First-principles data

| Compound | Symmetry | Functional | C11 [GPa] | C12 [GPa] | C13 [GPa] | C22 [GPa] | C23 [GPa] | C33 [GPa] |
|---|---|---|---|---|---|---|---|---|
| orthorhombic Sc2Pd5Au | Pbam | r2SCAN | 270 | 88.9 | 124 | 271 | 124 | 234 |